## R-3m RbDyS2(0001) on Cmcm BaPdS2(010)
r2SCAN+rVV10 results
work of separation: 0.57 J/m²
shortest distance across the interface: 3.09 angstrom
potential step due to the interface dipole: -1.54 eV